HSE06 predicts that a sheet of ScSiSe₃ has a calculated widest gap near the Fermi level of 2.192 eV and a calculated gap between filled and empty levels of 2.192 eV.

CAM-B3LYP predicts that LuO₂ (lutetium oxide) in C2/m, No. 12 has a calculated widest gap near the Fermi level of 9.298 eV and a calculated gap between filled and empty levels of 9.298 eV.

HSE06 predicts that 2H-CuAlO2 in P63/mmc has a calculated widest gap near the Fermi level of 3.518 eV and a calculated gap between filled and empty levels of 3.518 eV.

HSE06 gives BiSeO3Cl in P212121 a calculated widest gap near the Fermi level of 4.872 eV and a calculated gap between filled and empty levels of 4.872 eV.

HSE06 gives a H(O) center (site 1 of 8) in MgAl₁₀O₁₆ (magnesium aluminum oxide) in R3m, No. 160 (1/16 substitution) a calculated widest gap near the Fermi level of 3.631 eV, a calculated gap between filled and empty levels of 1.533 eV, a net spin moment of the cell of 1 μB and a largest spin moment on one atom of 0.093 μB.

HSE06 predicts that a Bi(Ta) center in Ta₂O₅ (ditantalum pentoxide) in Cmmm, No. 65 (8.33% Bi doping) has a calculated widest gap near the Fermi level of 3.334 eV and a calculated gap between filled and empty levels of 3.334 eV. When undoped Ta2O5 (phase not stated) is measured, the band gap is 3.9 eV.

MGGAC predicts that ordered In₀.₇₅Al₀.₂₅P₀.₇₅Sb₀.₂₅ in Pm, No. 6 has a calculated widest gap near the Fermi level of 0.850 eV and a calculated gap between filled and empty levels of 0.850 eV.

HSE06 gives In3Al3As4Sb2 in C222 a calculated widest gap near the Fermi level of 1.220 eV and a calculated gap between filled and empty levels of 1.220 eV.